Q: What does r2SCAN+rVV10 give for the band of the antisymmetric Pt-O stretch of O bonded to three Pt (8 modes per cell) on Pt(111), with a quarter layer of O in fcc hollows (2×2) (1.1 nm² cell) (remark: such values missed their lab check in r2SCAN+rVV10)?
A: The intensity-weighted harmonic frequency ΣI_iω_i/ΣI_i is 431 cm-1.